Simulation summary

HfCaO3 (Cmcm, no. 63); r²SCAN+rVV10; formation energy from the elements -3.65 eV/atom; vs measured: HfCaO3 (Pnma): formation enthalpy -433 kcal/mol (298 K)
BaFe2Si2O8 (P-3); DFT (PBEsol); formation energy from the elements -2.28 eV/atom
Be2Zr7Te2 (Imm2, no. 44); DFT (r2SCAN); formation energy from the elements -0.44 eV/atom
CoVO3F (Pc); r²SCAN+U; formation energy from the elements -2.16 eV/atom
MoVKO6 (Pnma, no. 62); DFT (r2SCAN); formation energy from the elements -2.33 eV/atom
Fe2AcLaO6 (R-3, no. 148); r²SCAN+rVV10; formation energy from the elements -2.85 eV/atom
MoBaF6 (Fm-3m, no. 225); r²SCAN+U; formation energy from the elements -3.30 eV/atom
Mn5Zr5Si5H3 (Pmmn, no. 59); DFT (r2SCAN); formation energy from the elements -0.67 eV/atom
Cs2SbBrCl4 (Cm); r²SCAN+rVV10; formation energy from the elements -1.70 eV/atom
Bi2LaLiK2 (P-4m2, no. 115); r²SCAN+rVV10; formation energy from the elements -0.76 eV/atom
HfSO7Te (P3, no. 143); r²SCAN+rVV10; formation energy from the elements -2.08 eV/atom
Tl2Si2Te5 (C2/c); r²SCAN+rVV10; formation energy from the elements -0.17 eV/atom
Fe4CrTaGe2 (R-3m, no. 166); DFT (PBE); formation energy from the elements -0.12 eV/atom
CoMnF4 (P2/m); r²SCAN+U; formation energy from the elements -2.60 eV/atom
RuKO4 (I4_1/a, no. 88); DFT (r2SCAN); formation energy from the elements -1.23 eV/atom
CaO6 (Ccce, no. 68); DFT (r2SCAN); formation energy from the elements -0.70 eV/atom